Calculated properties

1. CaAcOsO6 (P312), S substituting for O, 1 in 18: r²SCAN a-axis lattice constant 5.542 Å, unit-cell edge length c 5.222 Å, d_avg (doped site to nearest atom) 2.330 Å, relative change in volume per atom 1.539 %
2. V₃RuNi₃Si₅ (R3m, #160), Nb on the vanadium site (Nb(V)) (site 2 of 3), 1 out of 9: r²SCAN a-axis lattice constant 3.828 Å, unit-cell edge length c 39.88 Å, ⟨d_NN⟩ (dopant site, 10-fold coordination) 2.669 Å, relative change in volume per atom 0.977 %
3. famatinite Cu3SbS4 (I-42m), Mn substituting for Sb, 1 in 4: r²SCAN a-axis lattice constant 5.337 Å, unit-cell edge length c 10.65 Å, ⟨d_NN⟩ (dopant site, 4-fold coordination) 2.299 Å, relative change in volume per atom -2.054 %
4. GeSe₂ (C2/m, #12), I on the Se site (I(Se)), 1 out of 24: r2SCAN+D3(BJ) a-axis lattice constant 11.10 Å, lattice constant b 6.158 Å, unit-cell edge length c 6.205 Å, ⟨d_NN⟩ (dopant site, 2-fold coordination) 2.753 Å, relative change in volume per atom 0.820 %
5. Co₄Al₁₃ (Pnnm, #58), Ga on the Al site (Ga(Al)) (site 8 of 15), 1 out of 78: r²SCAN a-axis lattice constant 12.29 Å, lattice constant b 14.33 Å, unit-cell edge length c 8.121 Å, ⟨d_NN⟩ (dopant site, 11-fold coordination) 2.630 Å, relative change in volume per atom -0.011 %
6. NiCu₂Al₂, slab model of the (010) surface, approximately 7 Å in thickness, {001}-oriented with respect to the parent tetragonal axes: GGA-PBEsol a-axis lattice constant 5.839 Å, lattice constant b 8.193 Å, mean nearest-neighbour distance 2.465 Å, thickness t measured between outermost atomic centres 5.318 Å
7. Ag2ZnI4 (Pmn21), Cd substituting for Zn, 1 in 4: HSE a-axis lattice constant 9.295 Å, lattice constant b 7.792 Å, unit-cell edge length c 7.448 Å, ⟨d_NN⟩ (dopant site, 4-fold coordination) 2.811 Å, relative change in volume per atom 1.353 %
8. CsRb2IrO4 (I-4m2), F substituting for O, 1 in 16: r²SCAN a-axis lattice constant 6.610 Å, unit-cell edge length c 7.706 Å, d_avg (doped site to nearest atom) 2.230 Å, relative change in volume per atom 0.455 %
9. BaSrSiO₄ (P2₁/m, #11): r²SCAN a-axis lattice constant 5.589 Å, lattice constant b 5.798 Å, unit-cell edge length c 7.300 Å
10. Pt₄Cu₃Sn (I4/mmm, #139): r²SCAN a-axis lattice constant 4.030 Å, unit-cell edge length c 14.20 Å
11. InGaN₂ (Pc, #7), O on the N site (O(N)) (site 3 of 4), 1 out of 16: r²SCAN a-axis lattice constant 6.473 Å, lattice constant b 5.809 Å, unit-cell edge length c 6.405 Å, ⟨d_NN⟩ (dopant site, 4-fold coordination) 2.140 Å, relative change in volume per atom 0.916 %
12. CaMgZn2Al2 (P-3m1): r²SCAN a-axis lattice constant 4.397 Å, unit-cell edge length c 7.104 Å
13. LaAuSb (P6₃/mmc, #194), Bi on the Sb site (Bi(Sb)), 1 out of 12: r²SCAN a-axis lattice constant 4.695 Å, unit-cell edge length c 17.14 Å, ⟨d_NN⟩ (dopant site, 3-fold coordination) 2.935 Å, relative change in volume per atom 0.441 %
14. PbS₂, slab model of the (010) surface, with a thickness of about 10 Å: GGA-PBEsol a-axis lattice constant 4.366 Å, lattice constant b 5.380 Å, mean nearest-neighbour distance 2.323 Å, thickness t measured between outermost atomic centres 7.385 Å
15. CaBi₂TiO₆ (R3, #146), Sn on the Bi site (Sn(Bi)) (3-fold site), 1 out of 6: HSE a-axis lattice constant 5.759 Å, unit-cell edge length c 14.52 Å, ⟨d_NN⟩ (dopant site, 3-fold coordination) 2.117 Å, relative change in volume per atom -1.788 %
16. LaPtAs (P6₃/mmc, #194): r²SCAN a-axis lattice constant 4.368 Å, unit-cell edge length c 8.198 Å
17. famatinite-type Cu₃AsSe₄, Ru on the Cu site (Ru(Cu)) (site 2 of 2), 1 out of 12: r²SCAN a-axis lattice constant 5.566 Å, unit-cell edge length c 11.21 Å, ⟨d_NN⟩ (dopant site, 4-fold coordination) 2.335 Å, relative change in volume per atom 1.431 %
18. V₁₀Ge₇ (P3̄1m, #162): r²SCAN a-axis lattice constant 7.359 Å, unit-cell edge length c 5.013 Å
19. Sn₃Sb₂Se₆ (P3̄1m, #162), Cu on the Sn site (Cu(Sn)) (site 2 of 2), 1 out of 9: r²SCAN a-axis lattice constant 7.056 Å, unit-cell edge length c 7.230 Å, ⟨d_NN⟩ (dopant site, 6-fold coordination) 2.785 Å, relative change in volume per atom -2.190 %
20. SrH₄N₂ (Fddd, #70), Rb on the Sr site (Rb(Sr)), 1 out of 4: r²SCAN a-axis lattice constant 8.203 Å, lattice constant b 7.504 Å, unit-cell edge length c 11.33 Å, ⟨d_NN⟩ (dopant site, 14-fold coordination) 2.940 Å, relative change in volume per atom 6.068 %
21. Cs₂GeSb₂ (C2/c, #15), Pb on the Ge site (Pb(Ge)), 1 out of 6: r²SCAN a-axis lattice constant 10.88 Å, lattice constant b 15.48 Å, unit-cell edge length c 7.311 Å, ⟨d_NN⟩ (dopant site, 4-fold coordination) 2.920 Å, relative change in volume per atom 1.799 %
22. Y₆NiI₁₀ (P1̄, #2), Te on the I site (Te(I)) (site 2 of 5), with 5% tellurium: HSE a-axis lattice constant 7.646 Å, lattice constant b 9.639 Å, unit-cell edge length c 9.643 Å, ⟨d_NN⟩ (dopant site, 3-fold coordination) 3.017 Å, relative change in volume per atom -0.230 %
23. W₂Se₃Te (P6̄m2, #187): r2SCAN+D3(BJ) a-axis lattice constant 3.351 Å, unit-cell edge length c 26.73 Å
24. TaSnSSe₃ (P3m1, #156), Cl on the S site (Cl(S)), 1 out of 4: r2SCAN+D3(BJ) a-axis lattice constant 3.662 Å, unit-cell edge length c 12.31 Å, ⟨d_NN⟩ (dopant site, 3-fold coordination) 2.784 Å, relative change in volume per atom 1.784 %
25. Na₃BS₃ (C2/c, #15), P on the S site (P(S)) (site 2 of 2), 1 out of 12: HSE a-axis lattice constant 11.87 Å, lattice constant b 6.663 Å, unit-cell edge length c 8.532 Å, d_avg (doped site to nearest atom) 1.866 Å, relative change in volume per atom 1.275 %
26. Te₂As₂Se, Sb on the Te site (Sb(Te)) in a sheet, 1 out of 24: r²SCAN (remark: doubtful: the cells may differ in a second way, such as a distortion that only some of them made, so their differences needn't come from the stated change) a-axis lattice constant 3.969 Å, thickness t measured between outermost atomic centres 7.143 Å, relative change in area per atom 0.230 %
27. BaCaSbBr (R3̄m, #166): r²SCAN a-axis lattice constant 5.245 Å, unit-cell edge length c 39.02 Å
28. MgSc₂Al₉ (P4/mmm, #123), W on the Sc site (W(Sc)), 1 out of 8: r²SCAN a-axis lattice constant 4.065 Å, unit-cell edge length c 12.28 Å, ⟨d_NN⟩ (dopant site, 12-fold coordination) 2.824 Å, relative change in volume per atom -1.269 %
29. Cd₆SSe₂Te₃ (Pmm2, #25), Sb on the Se site (Sb(Se)), 1 out of 4: r²SCAN a-axis lattice constant 4.493 Å, lattice constant b 13.55 Å, unit-cell edge length c 6.255 Å, ⟨d_NN⟩ (dopant site, 4-fold coordination) 2.790 Å, relative change in volume per atom 1.448 %
30. CsPH (P1, #1), Ba on the Cs site (Ba(Cs)) (10-fold site), 1 out of 12: r²SCAN a-axis lattice constant 5.443 Å, lattice constant b 6.457 Å, unit-cell edge length c 6.580 Å, ⟨d_NN⟩ (dopant site, 10-fold coordination) 3.198 Å, relative change in volume per atom -2.386 %
31. Ni₂Mo₃O₈ (P6₃mc, #186), Li on the Ni site (Li(Ni)) (6-fold site), 1 out of 4: GGA-PBEsol (remark: doubtful: the cells may differ in a second way, such as a distortion that only some of them made, so their differences needn't come from the stated change) a-axis lattice constant 5.716 Å, unit-cell edge length c 10.27 Å, ⟨d_NN⟩ (dopant site, 6-fold coordination) 2.227 Å, relative change in volume per atom 5.213 %
32. Pb₂CGe (R3m, #160): r²SCAN a-axis lattice constant 4.092 Å, unit-cell edge length c 20.85 Å, D_calc 8.221 g cm⁻³, mean nearest-neighbour distance 2.426 Å, shortest nearest-neighbor distance 2.295 Å